Calculated properties

Compound; Space group; Functional; Electrons per atom (filled shells, Re 5d); Band centre from the valence band top (filled shells, Re 5d) [eV]; Electrons per atom (filled shells, Se 4p); Band centre from the valence band top (filled shells, Se 4p) [eV]; Electrons per atom (filled shells, Br 4p); Band centre from the valence band top (filled shells, Br 4p) [eV]
Re₃Se₄Br; P2₁/c; r²SCAN; 5.6; -2.97; 4.3; -2.84; 5.3; -2.94